DFT results

With GGA-PBEsol, we obtain for Na3Al(PO4)2 [R3] a formation energy from the elements of -2.44 eV per atom.
Calculations on Sn₅S₂Br₆ [C2/m, #12] with r2SCAN+rVV10 yield a formation energy from the elements of -0.72 eV per atom.
With HSE06 hybrid DFT, we obtain for TaHgO₃ [Amm2, #38] a formation energy from the elements of -1.84 eV per atom.
Calculations on hexagonal BaVSe3 [P63/mmc] with r2SCAN meta-GGA yield a formation energy from the elements of -1.46 eV per atom.